First-principles data

compound & symmetry & case & theory & result \\
\hline
ordered SbSiAs4Te1.5Se1.5 & P1 & - & r²SCAN+rVV10 & E_f -0.12 eV atom⁻¹ \\
CaCdPd2Sn4O12 & Pmmm & (021) surface & r²SCAN+rVV10 & ionisation energy 5.05 eV \\